Simulation summary

Crystal; Case; Method; Remark; ¹⁷O NMR quadrupolar coupling parameter C_Q [MHz]
a-InGaZnO4 (cooling rate 3 K/ps); "O atom (bonded to 2 In and 2 Ga; 2.87 Å from the defect) at an O vacancy (charge 0; the missing O was bonded to 3 In and 1 Zn; nearest metals Zn at 1.7 Å, In at 1.8 Å, In at 2.6 Å, In at 3.1 Å and In at 3.3 Å)"; LAK on r²SCAN geometries; "such values missed their lab check; a learned potential made the glass; the sign means little, as η is near 1"; 1.41